Q: What does HSE06-D3(BJ)//r2SCAN+rVV10 give for the reaction O-H* + Mo(NtBu)2(NMe2)2 → O-Mo(NtBu)2(NMe2)* + HNMe2 (Mo(NtBu)2(NMe2)2 = bis(tert-butylimido)bis(dimethylamido)molybdenum) on OH-terminated amorphous HfO₂ (6.7 OH nm⁻²) (surface cell area 2.39 nm²) (remark: not checked against measurements; one patch of a glass that a learned potential made)?
A: The reaction energy (from the separated reactants to the adsorbed products) is -2.45 eV, the reaction energy (from the separated reactants to the separated products) is -1.58 eV and the desorption energy of the gaseous product is 0.87 eV.

Task: estimate the transition-state theory on rev-vdW-DF2//r2SCAN+rVV10 result for the reaction C4H10O3P* + H2O → BuPO3H2 + OH* at a full inhibitor layer of butylphosphonic acid (bound by BuPO3H2 → PC4H10O3* + ½ H2; 5.6 per nm²) on bare TiN(100) surface (surface cell area 1.78 nm², p = 10 Pa) (remark: r2SCAN+rVV10 missed its lab check on layers' densities and losses; a higher saddle may lie on the way; its electronic state is in doubt).
Answer: log10 of the net rate per site in s⁻¹, ignoring competing reactions (150 °C) -18.6, log10 of the net rate per site in s⁻¹, ignoring competing reactions (250 °C) -14.8, log10 of the net rate per site in s⁻¹, ignoring competing reactions (350 °C) -12.2 and log10 of the net rate per site in s⁻¹, ignoring competing reactions (450 °C) -10.3